Simulation summary

## In₆NP₃Sb₂ (P3m1)
DFT-LDA results
DOS near EF (about ±0.4 eV): 0.097 states/eV per atom